DFT results

ordered PbTe0.5Se0.5 (space group P4/mmm); GGA-PBE; B0: 42 GPa
LaAg3B2 (space group P6/mmm); r²SCAN; B0: 116 GPa
YTiN2 (space group P4/mmm); GGA-PBEsol; B0: 214 GPa
Ta2Mo3 (space group R-3m); EAM (force field); B0: 231 GPa